wurtzite GaN (space group P6$_3$mc), Rh$_{\mathrm{i}}$, charge +1, spin 1, about C3v symmetry, nucleus: Ga with 4 N at 1.92 to 1.94 Å, 4.12 Å from the atom with the most spin, mean of 3 alike / PBEsol on HSE06 geometries (remark: the isotropic part lacks core polarization) / A$_{iso}$(⁶⁹Ga) 96.2 MHz / Ga-69 dipolar hyperfine constant A$_{dip}$ (A∥ = A$_{iso}$ + 2A_dip) 5.81 MHz
beta-Ga2O3 (space group C2/m), Hf on Ga's site next to Zn on Ga's site, charge +1, spin 1/2, on the Ga site with 4 O at a mean 1.84 Å and the Ga site with 6 O at a mean 2.00 Å, about C1 symmetry, nucleus: Ga with 4 O at 1.81 to 1.90 Å, 1.9 Å from the atom with the most spin / PBEsol on HSE06 geometries (remark: the isotropic part lacks core polarization) / A$_{iso}$(⁶⁹Ga) -51.5 MHz / Ga-69 dipolar hyperfine constant A$_{dip}$ (A∥ = A$_{iso}$ + 2A_dip) -1.19 MHz
ZB GaAs, Zn$_{\mathrm{Ga}}$-V$_{\mathrm{As}}$ associate, charge +1, spin 1/2, about Cs symmetry, nucleus: Ga with 4 As at 2.45 to 2.47 Å, 4.03 Å from the atom with the most spin, mean of 2 alike / HSE (remark: this charge is never the stable one; the isotropic part lacks core polarization) / A$_{iso}$(⁶⁹Ga) 58.0 MHz / Ga-69 dipolar hyperfine constant A$_{dip}$ (A∥ = A$_{iso}$ + 2A_dip) 4.41 MHz